Task: estimate the r2SCAN+U result for Ba1 Ni1 O6 Se2 in R-3, rhombohedral.
Answer: net magnetic moment 0.00 μB per atom

Q: What does r2SCAN+U give for F6 Fe1 Hf1 in Immm, orthorhombic?
A: The net magnetic moment is 0.00 μB per atom.

Q: What does r²SCAN give for Ba1 O5 Sb2 Zn1 in P2$_{1}$/c, monoclinic?
A: The net magnetic moment is 0.00 μB per atom.

Q: What does r²SCAN give for Ba4 O12 Ta1 Ti3 in P4/mmm, tetragonal?
A: The net magnetic moment is 0.00 μB per atom.

Task: estimate the r²SCAN result for Cu19 Pd7 Pt6 in Fm-3m, cubic.
Answer: net magnetic moment 0.00 μB per atom

Task: estimate the r2SCAN+rVV10 result for In1 Sc1 Se3 in P2/c, monoclinic.
Answer: net magnetic moment 0.00 μB per atom

Task: estimate the r2SCAN+U result for F5 Na1 V1 in C2/c, monoclinic.
Answer: net magnetic moment 0.00 μB per atom

Q: What does r²SCAN give for F1 Nb1 O1 in R-3, rhombohedral?
A: The net magnetic moment is 0.00 μB per atom.

Task: estimate the r²SCAN result for Mn23 W6 in P1, triclinic (remark: the magnetic order is undecided).
Answer: net magnetic moment 0.29 μB per atom

Task: estimate the r²SCAN result for Ni3AlSn in P2/m.
Answer: net magnetic moment 0.00 μB per atom

Q: What does r2SCAN+rVV10 give for S3 Sb1 Sc1 in P2$_{1}$/m, monoclinic?
A: The net magnetic moment is 0.00 μB per atom.

Task: estimate the HSE06+D3 result for Mg1 Se4 V2 in C2/c, monoclinic (remark: the magnetic order is undecided).
Answer: net magnetic moment 0.57 μB per atom

Q: What does r²SCAN give for Al2 Mn5 Si3 in I4/mmm, tetragonal?
A: The net magnetic moment is 0.00 μB per atom.

Q: What does r²SCAN give for ZnBeS2 in R3m?
A: The net magnetic moment is 0.00 μB per atom.

Task: estimate the r²SCAN result for Ge1 Mn3 Mo2 in P6$_{3}$/mmc, hexagonal.
Answer: net magnetic moment 0.00 μB per atom

Q: What does r²SCAN give for Co4 Mn1 O8 in P2$_{1}$/c, monoclinic?
A: The net magnetic moment is 0.00 μB per atom.

Task: estimate the r²SCAN result for B19 N25 Ta9 in P3, trigonal.
Answer: net magnetic moment 0.00 μB per atom

Task: estimate the r²SCAN result for Mg1 Sc3 Si1 in I4/mmm, tetragonal (remark: the magnetic order is undecided).
Answer: net magnetic moment 0.16 μB per atom

Q: What does r²SCAN give for B1 Cl1 K4 N2 in Fdd2, orthorhombic?
A: The net magnetic moment is 0.00 μB per atom.

Q: What does r2SCAN+rVV10 give for Mo1 O7 Si2 in I2$_{1}$2$_{1}$2$_{1}$, orthorhombic?
A: The net magnetic moment is 0.00 μB per atom.

Q: What does r²SCAN give for beryllium phosphide in P-3m1, trigonal?
A: The net magnetic moment is 0.00 μB per atom.

Task: estimate the r²SCAN result for LiLuScTaO6 in Pc.
Answer: net magnetic moment 0.00 μB per atom

Q: What does r2SCAN+U give for Cu5 La5 O13 in P4/m, tetragonal?
A: The net magnetic moment is 0.00 μB per atom.

Q: What does r2SCAN+U give for Co9 Cu3 O16 in C222, orthorhombic?
A: The net magnetic moment is 0.00 μB per atom.

Task: estimate the r²SCAN result for Ac2 Co3 O9 in I23, cubic.
Answer: net magnetic moment 0.21 μB per atom

Task: estimate the r²SCAN result for Ca3 O5 Zr1 in Cmcm, orthorhombic.
Answer: net magnetic moment 0.00 μB per atom

Task: estimate the r²SCAN result for Sr4O3 in P-3m1.
Answer: net magnetic moment 0.00 μB per atom

Q: What does r²SCAN give for C2 Hf5 in P6$_{3}$/mmc, hexagonal?
A: The net magnetic moment is 0.00 μB per atom.

Q: What does r²SCAN give for CaTiAs2 in P4/nmm?
A: The net magnetic moment is 0.00 μB per atom.

Q: What does r2SCAN+U give for Cu3 Mn1 O4 in P-43m, cubic?
A: The net magnetic moment is 0.25 μB per atom.

Q: What does r2SCAN+U give for Ge2 O3 in R-3c, rhombohedral?
A: The net magnetic moment is 0.00 μB per atom.

Task: estimate the r²SCAN result for Gd3InO6 in R-3.
Answer: net magnetic moment 0.00 μB per atom